First-principles data

According to rev-vdW-DF2, the band of the Si-O stretch of OH bonded to Si (mixed with the bend of OH bonded to Si; motion of the slab's own bonds; the lower in wavenumber of 2 such; 2 modes per cell) at the reacting site before the step O-MoCl4* + H2O → O-MoCl3(OH)* + HCl (earlier: MoCl5 binds at O-H and loses Cl as HCl) on (101)-oriented alpha-cristobalite SiO2 with 4.9 Q3 Si-OH surface sites per nm² (cell covering 1.6 square nanometres) (remark: such values missed their lab check in r2SCAN+rVV10) has an ω_harm (intensity-weighted mean) of 879 cm-1.
According to rev-vdW-DF2, the band of the skeletal bend at B bonded to two Cl and Si (mixed with the skeletal bend at Si bonded to B and three Si; motion of the slab's own bonds; one mode per cell) at the reacting site after the step BCl3(g) → BCl2* + Cl* (at the two atoms of one dimer (bare Si and bare Si)) on Si(001)-(2×1) surface terminated with hydrogen except at the reaction site (cell covering 2.4 square nanometres) (remark: the product may have lower forms) has a harmonic frequency of 409 cm-1.
According to RPBE at r²SCAN's lattice, C on Si's site next to O on N's site in beta-Si3N4 (P63/m) (charge 0, Cs symmetry, local vibrational mode: the only one, mainly a stretch of N-C) (remark: may lie within the host's longitudinal optical band) has a harmonic vibrational frequency of 1164 cm-1.
At the r²SCAN level, Al on Hf's site next to interstitial H in HfO2 (Pca21) (charge -2, C1 symmetry, local vibrational mode: the highest of 3) shows a harmonic vibrational frequency of 1570 cm-1, an ω_harm (96-site cell, 1 k-point) of 1547 cm-1 and a wavenumber ν̃ in the harmonic approximation for ²H on the defect's H site of 1124 cm-1.